First-principles data

Crystal  Space group  Theory  Bulk modulus [GPa]
Bi7O5F11  #5  DFT-r2SCAN  66
MgRu2O6  #136  DFT-r2SCAN  203
Na7Ti16O32  Pm  DFT-r2SCAN  156
Hf3Zr2Si4  #14  DFT-r2SCAN  149
sarcopside-type Ni3(PO4)2  -  r2SCAN+U  113
Bi2Nb3S6  #193  r2SCAN+rVV10  76
Ta3Nb2B6  #65  DFT-r2SCAN  296
B20 OsSi  -  DFT-r2SCAN  224